Calculated properties

According to AM05, ordered Hf0.25Zr0.75VSn (Amm2, #38) (remark: doubtful: it includes the strain energy of another functional's geometry) has a mixing enthalpy with respect to I4/mmm HfVSn and I4/mmm ZrVSn of -0.125 meV/atom.